Formula; System; Functional; Remark; Shortest C-Si distance from the solute [Å]; Shortest C-Ni distance from the solute [Å]; Shortest C-Ta distance from the solute [Å]; Atoms-in-molecules (AIM) charge of the C solute atom [e]; Voronoi atomic volume of segregated C [Å^3]
interstitial C at the Si-terminated NiSi₂(111)–Ta-terminated WC-type TaN(0001) coincidence boundary; preferred site, area per solute 0.88 nm², surface cell ratio 7:12, relative rotation 10.9°, residual TaN strain -1% / -1%; r²SCAN; an idealized interface, with no sites tried inside the TaN; 1.79; 1.98; 2.05; -2.00; 10.3